| Crystal | Symmetry | Theory | me* [mₑ] |
|---|---|---|---|
| LiHg2AlSe4 | I-4 | WC | 0.13 |
| Ca3HgZn2Te6 | P3m1 | AK13 | 0.25 |
| LaBiO₄ | C2/c, no. 15 | PBEsol | 0.37 |
| CsLiTeCl₆ | P312, no. 149 | LDA | 1.45 |
| Cs2KAg3C6 | C2/m | r2SCAN | 0.50 |
| CrAlF₆ | R-3, no. 148 | AK13 | 3.01 |
| Sb₂OSeS | P1, no. 1 | PBEsol | 0.14 |
| BaTa₂O₆ | C2/m, no. 12 | HSE06 | 1.05 |